{"formula": "LuScSi₂O₇", "sg": "C2", "xc": "r2SCAN", "remark": "doubtful: it includes the strain energy of another functional's geometry", "formation energy [eV per atom]": -3.50}
{"formula": "TiGeO4", "sg": "Cmmm", "case": "(010) surface, 6.4 Å film", "xc": "LDA", "remark": "doubtful: it includes the strain energy of another functional's geometry", "surface energy [J/m²]": 1.06}
{"formula": "GeSi3C3Sn", "sg": "P3m1", "case": "(11-20) surface, 8.4 Å film", "xc": "PBEsol", "surface energy [J/m²]": 1.13}
{"formula": "TiTaSi₄ (010) surface", "sg": "Amm2", "case": "t_film = 3.5 Å", "xc": "PBEsol", "mean distance to the nearest neighbour [Å]": 2.471, "distance between the film's outermost nuclei [Å]": 3.276, "shortest distance between two atoms [Å]": 2.369}
{"formula": "PtIrPd2Ge2Si2", "sg": "Pm", "xc": "WC", "remark": "doubtful: it includes the strain energy of another functional's geometry", "energy of mixing from PtPd3Ge2Si2 and PtIr3Ge2Si2 in the Pm structure [meV/atom]": -10.96}
{"formula": "TiNbSi₄", "sg": "P2₁/m", "xc": "PW91", "computed band gap [eV]": 0.00}
{"formula": "Mn₂Fe₃Ni₇", "sg": "Fmmm", "xc": "SevenNet-0 (machine-learned potential)", "shear modulus (Hill average) [GPa]": 49.27, "Young's modulus (Hill average) [GPa]": 131.8, "Poisson's ratio (Hill average)": 0.338}
{"formula": "Ti₄Ge₂Ni₃Si₃", "sg": "C2", "xc": "MACE-MPA-0 (machine-learned potential)", "highest zone-centre vibration of the computed cell [cm⁻¹]": 332.6}
{"formula": "Pb4C3Ge", "sg": "P-4m2", "case": "neutral C vacancy (site 1 of 2), 32-atom cell", "xc": "r2SCAN", "mean outward shift of the defect site's first shell of neighbours [Å]": -0.193, "largest shift of a host atom [Å]": 0.495}
{"formula": "PtPBr", "sg": "P3m1", "case": "sheet, 1-layer", "xc": "optB88-vdW", "computed band gap [eV]": 1.46}
{"formula": "GeSiO4", "sg": "Pc", "case": "neutral H interstitial, 24-atom cell", "xc": "PBEsol", "largest shift of a host atom [Å]": 0.554}
{"formula": "theta-alumina", "xc": "HSE06@PBE", "computed smallest direct gap [eV]": 6.571, "expt.": "Al2O3 (α, R-3c): band gap 8.8 eV (direct)"}
{"formula": "Al₂In₂PAs₃", "sg": "Amm2", "xc": "LDA", "computed band gap [eV]": 0.86}
{"formula": "MgZnO2", "sg": "R-3m", "case": "(11-20) surface, 6.0 Å film", "xc": "r²SCAN+D3(BJ)-ATM", "electron affinity [eV]": 3.65}
{"formula": "BiSb₃Se₂Te₄", "case": "neutral antimony-on-selenium antisite defect (next to 1 Bi and 5 Sb) in a sheet, 20-atom supercell", "xc": "HSEsol", "computed widest gap near the Fermi level [eV]": 0.482, "computed gap between filled and empty levels [eV]": 0.000}
{"formula": "In₂AlP₃", "sg": "P3m1", "case": "neutral vacant aluminum site, 24-atom supercell", "xc": "HSE06", "remark": "doubtful: the moment doesn't fit the electron count, so bands are partly filled on this k-mesh", "computed widest gap near the Fermi level [eV]": 0.841, "computed gap between filled and empty levels [eV]": 0.000, "net spin moment of the cell [μB]": 2, "largest spin moment on one atom [μB]": 0.278}
{"formula": "antifluorite potassium sulfide", "case": "neutral vacant potassium site, 24-atom supercell", "xc": "TPSS", "computed widest gap near the Fermi level [eV]": 2.900, "computed gap between filled and empty levels [eV]": 0.000}
{"formula": "InLiO", "sg": "P4/mmm", "case": "substitutional zinc on the indium site, -1.5% biaxial strain in the (001) plane (indexed on the ordered cell), 1 in 8", "xc": "PBEsol", "lattice constant a [Å]": 2.938, "lattice constant c [Å]": 4.488, "mean distance from the doped site to its 2 nearest neighbours [Å]": 1.832, "change in volume per atom [%]": 0.360}
{"formula": "Cu₂HfP₂", "sg": "P3̄m1", "case": "neutral native copper interstitial, 30-atom supercell", "xc": "WC", "density of states within about 0.4 eV of the Fermi level [states/eV per atom]": 0.189}
{"formula": "α-PbO", "sg": "P4/nmm", "case": "sheet, 1 layer", "xc": "vdW-DF-C09", "ionization energy [eV]": 4.41}
{"formula": "SiSSe", "sg": "P3m1", "case": "sheet, layer count 4", "xc": "PBE+D3(BJ)", "remark": "doubtful", "work function [eV]": 4.91}
{"formula": "L21 VCo₂Al (110) surface", "case": "t_film = 8.0 Å", "xc": "PBEsol", "computed band gap [eV]": 0.00}
{"formula": "quartz-type germanium dioxide (0001) surface", "case": "t_film = 5.7 Å", "xc": "revTPSS", "ionization energy [eV]": 8.20}
{"formula": "Zr", "sg": "Fm-3m", "case": "(111) surface, 12.9 Å film", "xc": "r2SCAN", "work function [eV]": 4.30, "expt.": "Zr (phase not stated): work function 4.12 eV (thermal work function, thermionic)"}